DFT results

According to ωB97M-V/SMD//B3LYP-D4, the transition state for cleaving the In-O bond of the In(OH)F(H2O)-OIn(OH)2(H2O) cluster model of In2O3 with water in aqueous solution (3 further explicit waters, in pure water, hydrolysis; at this point: In-O breaks) has a In-O Wiberg bond order (bond to the leaving group) of 0.07.